DFT results

| Crystal | Space group | Functional | Result |
|---|---|---|---|
| Zr19N20 | #164 | DFT-r2SCAN | magnetic moment per atom 0.00 μB/atom |
| HfSrTeO6 | #149 | PBE0 | volume 14.8 Å³ per atom |